Calculations on the WHF4 + H⁻ channel of DEA to gaseous WH2F4 with B2GP-PLYP-D3(BJ)//ωB97X-D3(BJ) (remark: not checked against measurements) yield a thermochemical threshold energy at 0 K of 1.53 eV.
With r²SCAN-D4//PBE0-D3(BJ), we obtain for the gas-phase reaction PH2Et → PH3 + C2H4 (remark: not checked against measurements) an activation enthalpy at 298 K (one step) of 269.3 kJ/mol.